Simulation summary

Task: estimate the hybrid DFT (HSE06) result for CoPt2Cu [P4/mmm].
Answer: total magnetic moment per atom 0.7 μB per atom